First-principles data

DFT (r2SCAN) run on KTlF3 (space group P-1) finished: mean net atomic charge of K from Bader analysis = 0.90 e, mean net atomic charge of Tl from Bader analysis = 1.39 e, mean net atomic charge of F from Bader analysis = -0.77 e
DFT (r2SCAN) run on BaMgIn₂Ga (space group I-4m2, no. 119) finished: mean net atomic charge of Ba from Bader analysis = 1.22 e, mean net atomic charge of Mg from Bader analysis = 1.37 e, mean net atomic charge of In from Bader analysis = -1.05 e, mean net atomic charge of Ga from Bader analysis = -0.49 e